single Ru adatom on Ta(110) with 0.25 ML Zn substituted into the top layer; r²SCAN+rVV10 (remark: the added element's arrangement is assumed); nearest-neighbor Ta distance at the saddle point of the minimum-barrier hop 2.31 Å; perpendicular height at the transition state for the most favourable hop, referenced to the clean surface's highest atom 1.60 Å; net atomic charge from Bader analysis at the saddle of the easiest hop -0.81 e; magnitude of the adatom's Hirshfeld spin moment at the transition state of the lowest-barrier hop 0.00 μB